First-principles data

## YSc2AlN (space group P4/mmm)
r²SCAN results
4d-projected local density of states at the Fermi level per eV per yttrium atom: 0.59
3d-projected local density of states at the Fermi level per eV per scandium atom: 0.80
3p-projected local density of states at the Fermi level per eV per aluminum atom: 0.015
2p-projected local density of states at the Fermi level per eV per nitrogen atom: 0.022